{"compound": "Zr7Mo", "space_group": "P4/mmm", "method": "HSE06", "mean atomic volume [Å³/atom]": 21.9}
{"compound": "monoclinic IrSbP", "space_group": "P21/c", "system": "(001) in-plane biaxial strain of -3%", "method": "r2SCAN", "mean atomic volume [Å³/atom]": 17.9}
{"compound": "tetragonal W2Ru2CuAl3", "space_group": "P4mm", "method": "LAK", "mean atomic volume [Å³/atom]": 14.9}
{"compound": "rhombohedral Ba3La2Y2O9", "space_group": "R3", "method": "PBEsol", "mean atomic volume [Å³/atom]": 18.0}